Calculated properties

Cu2Al2Se3Te (C2), -0.8% uniaxial strain along [100]; PBE; mean electron mass 0.11 m_e
Ba2YNbO6 (Fm-3m), -1% biaxial strain in the (111) plane; LAK (remark: doubtful: the result may have an error that comes from the set-up or the analysis); mean electron mass 0.76 m_e
4H-zinc sulfide, +0.75% (0001) biaxial strain; PBEsol; mean electron mass 0.17 m_e; vs experiment: unstrained ZnS (phase not stated): electron mass = 0.28 m_e (at Γ)
ScInAlN3 (P3m1); MS2; mean electron mass 0.55 m_e
ZrMoO5 (I4mm); r²SCAN (remark: doubtful); mean electron mass 0.47 m_e
Ta2O5 (tantalum pentoxide) (Pmmn), uniaxial strain ∥ [010]: -1.5%; PBE; mean electron mass 0.50 m_e
As2Se3 (C2/m), +1% uniaxial strain along [001]; PBE+D3(BJ); mean electron mass 0.21 m_e; vs experiment: unstrained As2Se3 (phase not stated): electron mass = 0.36 m_e
Sn3PtS8 (R-3m); r²SCAN; mean electron mass 0.49 m_e
Ga2Al3Sb5 (Imm2), -2.25% (100) biaxial strain; LDA; mean electron mass 0.15 m_e
Hf3GeO8 (Cmmm); SCAN (remark: doubtful); mean electron mass 0.51 m_e
LiGaS2 (lithium thiogallate) (R3m); PBE; mean electron mass 0.38 m_e
Pb3Zr2SnO9 (P4mm); PBEsol; mean electron mass 0.34 m_e
GePH6F, isolated sheet; PBE+D3; mean electron mass 0.60 m_e
GeP, sheet, +1.2% biaxial strain in its plane; PW91; mean electron mass 0.28 m_e
Al2BP3 (P3m1); r²SCAN; mean electron mass 0.35 m_e
Sr6SiGeO2 (Pmma), Pmma-ordered, unlike-pair fraction 67%; PBE (remark: doubtful: the gap is so narrow that the bands may be inverted); mean electron mass 0.10 m_e
Sc3AlO6 (Cm); PBEsol; mean electron mass 1.43 m_e
SnPbZrTiO6 (Imm2), +2.4% (001) biaxial strain, out-of-plane dimension fixed; r²SCAN (remark: doubtful); mean electron mass 1.12 m_e
LiBiTi2O6 (R3), +3% (0001) biaxial strain; PBEsol; mean electron mass 0.87 m_e
HfZrN2O (Cm), +4.5% (010) biaxial strain, out-of-plane dimension fixed; LDA (remark: doubtful); mean electron mass 1.96 m_e
Ta3NbO10 (Amm2), -2.4% (001) biaxial strain; PBEsol; mean electron mass 1.07 m_e
ZnTiWO6 (Cm); PBE; mean electron mass 1.51 m_e
GeSi2N4 (Pm), +2% (001) biaxial strain; PBE; mean electron mass 0.39 m_e
HfPtS4 (P2/m), -0.8% uniaxial strain along [001]; rev-vdW-DF2; mean electron mass 0.43 m_e
MgCd3Zn4O8 (Pm), uniaxial strain ∥ [001]: +1.5%; PBE; mean electron mass 0.11 m_e
Al3PAs2 (P3m1); GLLB-SC; mean electron mass 0.34 m_e
macedonite (lead titanate), uniaxial strain ∥ [001]: -1.5%; PBEsol (remark: doubtful); mean electron mass 0.81 m_e
Cd5S2Se2Te (I-4m2); PBE; mean electron mass 0.06 m_e
SrSnO3 (strontium stannate) (P4/mbm), -2.25% (001) biaxial strain, out-of-plane dimension fixed; PBE; mean electron mass 0.28 m_e
Pb3Zr2TiO9 (Amm2); PBE+U; mean electron mass 0.33 m_e
YSc2GaN4 (Cm), at p = 8 GPa; PBE; mean electron mass 0.30 m_e
InGaAl4N6 (P3m1); PBE; mean electron mass 0.30 m_e